formula & symmetry & case & observed & theory & remark & result \\
\hline
rhombohedral Y2Ir3Rh & R-3m & - & - & HSE06 & - & bulk modulus 205 GPa \\
(100) tetragonal Ga5As2Sb3 surface & I-4m2 & 4.2 Å thick film & - & r²SCAN+rVV10 & - & ionization energy 4.90 eV \\
Ta3Nb5P8 & Amm2 & neutral Ta-on-Nb antisite (site 2 of 4), 32-atom cell & - & r2SCAN & - & mean outward shift of the defect site's first shell of neighbours -0.004 Å; largest shift of a host atom 0.007 Å \\
Ta2Nb2Ru & C2/m & - & - & r²SCAN+D3(BJ) & doubtful: it includes the strain energy of another functional's geometry & energy of mixing from Nb4Ru and Ta4Ru in the R-3m structure -43.84 meV/atom \\
CrRhAs & P-62m & - & - & PBEsol & not the ground state & net moment 1.11 μB/atom \\
monoclinic H2Al2TeSeO10 & C2 & - & - & r2SCAN & doubtful & hole mass (harmonic mean over directions) 3.333 m_e \\
NaBC & P63/mmc & Si substituting for B, 1 in 18 & - & optB88-vdW & doubtful: it includes the strain energy of another functional's geometry & substitution energy 2.01 eV \\
(11-20) rhombohedral KClF2 surface & R-3m & 8.6 Å thick film & - & r2SCAN & - & electron affinity 3.14 eV \\
(010) monoclinic TaMoN surface & Cm & 4.4 Å thick film & - & HSE06 & doubtful: it includes the strain energy of another functional's geometry & surface energy 2.68 J/m2 \\
cubic cadmium oxide & Pm-3n & neutral v_Cd defect, 24 atoms/cell & undoped CdO (Fm-3m): optical gap 2.3 eV (direct) & PBEsol0 & - & computed widest gap near the Fermi level 1.135 eV; computed gap between filled and empty levels 0.000 eV; net spin moment of the cell 2 μB; largest spin moment on one atom 0.354 μB \\
orthorhombic Pb5Se3Te2 & Immm & - & - & HSE06 & - & computed band gap 0.77 eV \\
triclinic SnGe2SiSe7S & P1 & - & - & HSE06 & - & energy of formation -0.39 eV/atom \\
monoclinic Mg5Ag6Cd & C2/m & - & - & HSE06 & doubtful & density of states within about 0.4 eV of the Fermi level 0.235 states/eV per atom \\
monoclinic Cd5Zn5S8Se2 & Cm & - & - & r2SCAN & - & lattice constant a 28.94 Å; lattice constant b 3.987 Å; lattice constant c 8.033 Å \\
Sb2S3 & - & sheet & - & HSE06@PBE & - & ionization energy 5.69 eV \\
(11-20) rhombohedral SrMgAgZn surface & R3m & 4.7 Å thick film & - & PBEsol & - & computed band gap 0.00 eV \\
(11-20) hexagonal RbLuO2 surface & P63/mmc & 8.5 Å thick film & - & BEEF-vdW & doubtful: it includes the strain energy of another functional's geometry & surface energy 0.89 J/m2 \\
trigonal ScIn2N3 & P3m1 & - & - & PET-MAD-S 1.6 (machine-learned potential) & - & elastic constant C44 42.33 GPa; Poisson's ratio (Hill average) 0.332; longitudinal speed of sound in a polycrystal 5.953 km/s; transverse speed of sound in a polycrystal 2.985 km/s; elastic Debye temperature 401.8 K \\
(110) tetragonal TiNbWAl surface & P4mm & 6.9 Å thick film & - & PBEsol+DMFT & - & largest lasting moment of a d shell in the paramagnet 0.179 μB; largest instantaneous moment of a d shell 1.774 μB; mass enhancement of the quasiparticles 1.107 \\
orthorhombic Mg2SnGeN4 & Pmn21 & Cu_Mg defect, 1 out of 8 & - & HSE06 & - & computed gap between filled and empty levels 2.194 eV; net spin moment of the cell 1 μB; largest spin moment on one atom 0.645 μB \\
CoAl2 & P4/mmm & neutral N interstitial, 24-atom cell & - & r²SCAN+rVV10 & - & density of states within about 0.4 eV of the Fermi level 0.328 states/eV per atom \\
Mg3Y2Cu & R-3m & Co substituting for Cu, 1 in 4 & - & r2SCAN & - & density of states within about 0.4 eV of the Fermi level 0.851 states/eV per atom \\
tetragonal Y2Pt3ZnGa4 & P-4m2 & - & - & PBEsol & - & density of states within about 0.4 eV of the Fermi level 0.507 states/eV per atom \\
SrCaSi4 & P-3m1 & - & - & WC & - & density of states within about 0.4 eV of the Fermi level 0.210 states/eV per atom \\